Simulation summary

According to DFT (r2SCAN), monoclinic Al7AsInN5P2 (space group Pm) has an ω_max(Γ) of the simulation cell of 725.3 cm⁻¹ and an E_mix (ref. InAl7N5P3 and InAl7N5As3, both Pm) of -4.113 meV atom⁻¹.
At the DFT (PBEsol) level, Cs2KAu3Br6 (space group C2/m) shows an ω_max(Γ) of the simulation cell of 254.5 cm⁻¹ and an E_mix (ref. KAuBr2 and CsAuBr2, both R-3m) of 0.914 meV atom⁻¹.
At the DFT (PBEsol) level, cubic Mo2Nb (space group Fd-3m) shows an ω_max(Γ) of the simulation cell of 366.4 cm⁻¹, a Voigt-Reuss-Hill Poisson ratio ν_VRH of 0.420, a polycrystalline P-wave velocity of 5.556 km/s, a transverse wave speed cT in a polycrystalline solid of 2.064 km/s and an elastic-constant Debye temperature TD of 272.7 K.
According to SevenNet-l3i5 (machine-learned potential), tetragonal Pb2Ru (space group I4/mcm) (cell parameters taken from RuSn2) has an ω_max(Γ) of the simulation cell of 173.1 cm⁻¹.
According to PET-OMat-S (machine-learned potential), TbCo2Si2 (space group I4/mmm) has an ω_max(Γ) of the simulation cell of 408.3 cm⁻¹.
According to DFT (r2SCAN), orthorhombic InO4ScSr (space group Cmc21) has an ω_max(Γ) of the simulation cell of 657.1 cm⁻¹ and an E_mix (ref. SrSc2O4 and SrIn2O4, both Cmcm) of 14.48 meV atom⁻¹.
According to hybrid DFT (HSE06), orthorhombic BaGa2Se4 (space group Cccm) has an ω_max(Γ) of the simulation cell of 291.6 cm⁻¹.
According to DFT (PBEsol), trigonal Lu2O2Se (space group P-3m1) has an ω_max(Γ) of the simulation cell of 519.9 cm⁻¹.